First-principles data

M06-2X gives Se2O (C2) a calculated E_gap of 4.45 eV.

PBEsol predicts that a Ni dopant on a Cr site in NaCrSe2 (P-3m1, trigonal) (sublattice concentration 1/9) (remark: doubtful) has a calculated largest energy gap near the Fermi level of 0.237 eV.

r2SCAN+D3(BJ) gives a P dopant on a S site (site 1 of 4) in ZrTeS4 (Pmn21, orthorhombic) (sublattice concentration 1/16) a substitution energy of 2.49 eV.

r²SCAN gives the (1 0 0) surface of CoPt3 (I4/mmm, tetragonal) (film 3.8 angstroms in thickness) a specific surface energy of 2.08 J/m2.

r²SCAN predicts that a neutral H vacancy in B1 sodium hydride (54-atom simulation cell) has an avg. 1NN radial relaxation around the defect (+ outward, − inward) of 0.055 Å and a greatest distance moved by any host atom of 0.055 Å.

HSEsol predicts that a neutral Si vacancy (next to 4 Mo, 1 Nb and 5 Si) in NbMo2Si6 (C222, orthorhombic) (36-atom simulation cell) has a DOS within ~0.4 eV of EF of 0.278 states/eV per atom.

r²SCAN gives a neutral Zr vacancy (next to 4 Mg and 8 Zr) in MgZr3 (P4/mmm, tetragonal) (36-atom simulation cell) an avg. 1NN radial relaxation around the defect (+ outward, − inward) of -0.003 Å and a greatest distance moved by any host atom of 0.035 Å.

HSE06 gives the (0 1 0) surface of GeSiN2O (Cc, monoclinic) (film 11.3 angstroms in thickness) a calculated E_gap of 3.97 eV.

OFR2 gives ordered Mg4.5Cd0.5Au3 (P-31m, trigonal) (distant pair) (remark: doubtful: it includes the strain energy of another functional's geometry) a binding energy Eb of the defect pair (negative for attraction) of -0.015 eV.

v2-sregTM predicts that the (1 0 0) surface of ZrGaSe (P4/nmm, tetragonal) (film 5.5 angstroms in thickness) has a work function of 4.12 eV.

r²SCAN predicts that the (1 1 0) surface of CaMg2Ir (Cmcm, orthorhombic) (film 11.7 angstroms in thickness) (remark: doubtful) has a DOS within ~0.2 eV of EF of 0.514 states/eV per atom.

r2SCAN+rVV10 predicts that palladium(II) oxychloride (I41/amd, tetragonal) has a calculated largest energy gap near the Fermi level of 1.059 eV and a calculated highest occupied to lowest unoccupied eigenvalue gap of 1.059 eV.

mBEEF predicts that the (1 0 0) surface of YCu2Ga2 (P4/nmm, tetragonal) (film 4.0 angstroms in thickness) has a work function of 4.22 eV.

HSE06 predicts that neutral H at an interstitial site in La2HfO5 (Cmcm, orthorhombic) (48-atom simulation cell) has a calculated largest energy gap near the Fermi level of 4.000 eV, a calculated highest occupied to lowest unoccupied eigenvalue gap of 0.674 eV, a M_tot per cell of 1 Bohr magnetons and a maximum spin magnetic moment on a single atom of 0.035 Bohr magnetons.

HSE06 gives Sc4GeBiTe2 (P2/m) an elastic-constant Debye temperature TD of 303.0 K.

r²SCAN gives a Br dopant on a Te site in chalcopyrite copper indium telluride (sublattice concentration 1/16) an a-axis length of 6.251 Å, a c of 12.52 Å, a ⟨dNN⟩ (dopant site, 4-fold coordination) of 2.837 Å and a lattice volume change on a per-atom basis of 0.790 %.

HSE06 predicts that a Fe dopant on a Cu site in chalcopyrite copper indium diselenide (25% Fe-doped) (remark: doubtful: the moment doesn't fit the electron count, so bands are partly filled on this k-mesh) has a calculated largest energy gap near the Fermi level of 0.459 eV, a calculated highest occupied to lowest unoccupied eigenvalue gap of 0.000 eV, a M_tot per cell of 3.25 Bohr magnetons and a maximum spin magnetic moment on a single atom of 3.113 Bohr magnetons. Measurements on undoped CuInSe2 (chalcopyrite, I-42d) find a band gap of 1.04 eV (300 K).

vdW-DF gives a Ni dopant on a Co site in RuCo2PtAl4 (C2/m, monoclinic) (sublattice concentration 1/8) (remark: doubtful: it includes the strain energy of another functional's geometry) a substitution energy of -0.11 eV.

DD-r2SCANH gives neutral interstitial P in In5AlP3As3 (P1, triclinic) (24-atom simulation cell) (remark: doubtful: a missing or small moment may come from starting with too little spin, or none) a calculated largest energy gap near the Fermi level of 0.293 eV, a calculated highest occupied to lowest unoccupied eigenvalue gap of 0.000 eV, a M_tot per cell of 0.000 Bohr magnetons and a maximum spin magnetic moment on a single atom of 0.000 Bohr magnetons.

PBEsol gives the (100) surface of LaTiGe (P4/nmm) (10.3 Å film) a DOS within ~0.2 eV of EF of 1.115 states/eV per atom, a spin polarization near EF of -7.48 % and a maximum spin magnetic moment on a single atom of 0.444 Bohr magnetons.

PBEsol gives a Cd dopant on an In site (site 2 of 4) in ordered In0.5Al0.5P0.375As0.625 (Cm, monoclinic) (sublattice concentration 1/8) a substitution energy of 0.72 eV.

WC predicts that ordered Nb2Se1.5S1.5 (Pm, monoclinic) has a DOS within ~0.4 eV of EF of 0.491 states/eV per atom.

r²SCAN predicts that ordered In0.8Al0.1Ga0.1P0.6Sb0.4 (C2, monoclinic) has an electron band mass of 0.05 m0.

HSE12s predicts that ZrScPd16 (C2/m) has a DOS within ~0.4 eV of EF of 0.625 states/eV per atom.

PBEsol predicts that the (110) surface of Nb3IrPt2 (P4/mmm) (4.0 Å film) has a DOS within ~0.2 eV of EF of 1.169 states/eV per atom.

HSE06 predicts that BeCdSe2 (Pmn21, orthorhombic) (remark: doubtful) has a directionally averaged hole effective mass (harmonic mean) of 0.718 m0.

r²SCAN gives neutral interstitial Sb in ordered Sn3SbTe0.5Se1.5 (P-1, triclinic) (36-atom simulation cell) a greatest distance moved by any host atom of 0.752 Å.

AM05 gives Y3Au4Si4 (Immm, orthorhombic) a formation energy of -0.79 eV atom⁻¹.

HSE06 predicts that a S dopant on an O site in Sc3InO (R-3m, rhombohedral) (sublattice concentration 1/7) (remark: doubtful: it includes the strain energy of another functional's geometry) has a substitution energy of 2.67 eV.

LDA gives GaSnBi (Cm, monoclinic) (remark: doubtful: the k-mesh, or the interpolation on it, may be too coarse) an atomic volume of 24.7 Å3/atom.

vdW-DF predicts that IrSn (P-3m1, trigonal) has a DOS within ~0.4 eV of EF of 0.422 states/eV per atom.

HSE06 predicts that the (0001) surface of Co3Ga2Al2 (R-3m) (6.4 Å film) has a calculated E_gap of 0.00 eV.